First-principles data

When B substituting for Te in rock-salt GaTe (Fm-3m) (1 in 16) is calculated with mBEEF, the electronic density of states near the Fermi level (within about 0.4 eV) is 0.350 states/eV per atom. We ran r2SCAN+rVV10 on Al substituting for In in Sc2InN3 (Pmmm) (1 in 4) and found that its substitutional energy is -2.46 eV. When tetragonal MgPbP2 (I-42d) is calculated with PET-OMat-S+D3(BJ) (machine-learned potential), the bulk modulus B0 is 52 GPa. We ran MACE-MPA-0 (machine-learned potential) on Ge3Si3N8 (Cc) and found that its polycrystalline shear modulus in the Voigt-Reuss-Hill approximation is 100.8 GPa, its Hill-averaged Young's modulus is 255.6 GPa, its Poisson's ratio (Voigt–Reuss–Hill average) is 0.268, its Vickers hardness (empirical model) is 15.22 GPa, its polycrystalline P-wave velocity is 8.701 km/s and its shear sound speed (polycrystalline) is 4.901 km/s. We ran r²SCAN on a (110)-oriented surface of tetragonal V3Rh2Pt (P4/mmm) (5.7 Å film) and found that its mean NN distance is 2.574 angstrom, its film thickness t from the outermost nuclear positions is 3.759 angstrom and its minimum interatomic distance is 2.504 angstrom. When a neutral Sn vacancy in Al2SnO5 (Cmcm) (48-atom cell) is calculated with DD-PBE0, the calculated max. energy gap near EF is 3.828 eV, the calculated E_gap (HOMO-LUMO) is 3.828 eV, the total spin moment ms of the cell is 4 μB and the highest spin moment of any atom is 0.835 μB. We ran r²SCAN on a (010)-oriented surface of orthorhombic Ge3Si (Pmm2) (13.0 Å film, hydrogen-capped) and found that its ionization potential (IP) is 4.37 eV. We ran r²SCAN on trigonal Hf2ZrC2N (P-3m1) and found that its a-axis length is 3.273 angstrom and its length of lattice vector c is 8.031 angstrom. When a (11-20)-oriented surface of rhombohedral Y2InP (R-3m) (5.8 Å film) is calculated with HSE, the E_vac − EF is 3.17 eV. When orthorhombic Ni5GeAs2 (Immm) is calculated with HSE (remark: doubtful: it includes the strain energy of another functional's geometry), the enthalpy of formation is -0.27 eV per atom. We ran r²SCAN on a neutral Ga vacancy (5-fold site) in tetragonal La2CuZn4Ga3 (P-4m2) (30-atom cell) and found that its average nearest-neighbor outward relaxation at the defect site is -0.064 angstrom and its largest atomic shift in the host crystal is 0.267 angstrom. We ran r²SCAN on neutral Nb on the Ta site in trigonal TaNb3V2C3 (P3m1) (36-atom cell, from the pure elements) and found that its formation enthalpy is 0.18 eV.